Computed values

DFT-r2SCAN gives the (100) monoclinic In16PbS16Se7 surface (C2, monoclinic) a surface energy per unit area of 0.36 J/m2.
DFT-r2SCAN gives the (103) tetragonal MnSiTb surface (P4/nmm, tetragonal) a surface energy per unit area of 1.59 J/m2.